Ti2ZrHfSe8 (Pmm2) (ε_biax = -1% in the (001) plane) was studied in PBEsol, where its lattice parameter a equals 5.119 Å, its lattice constant b equals 5.120 Å, its lattice parameter c equals 10.56 Å, its D_calc equals 5.983 g/cm^3, its mean NN distance equals 2.532 Å and its shortest Se–X distance (X in the first shell) equals 2.481 Å.

A free-standing 2D crystal of SnS (stannous sulfide) (biaxial in-plane strain ε = -1.5%) was studied in LDA, where its energy relative to the unstrained structure equals 2.264 meV/atom and its average in-plane stress (tensile positive) equals -0.584 N/m.

Within PBEsol, TiBi2LaO6 (R3) is found to have a calculated bandgap energy of 0.00 eV.

Ti2Re2S7Se (P3m1) was studied in PBE+D3(BJ), where its E_form equals -0.81 eV atom⁻¹.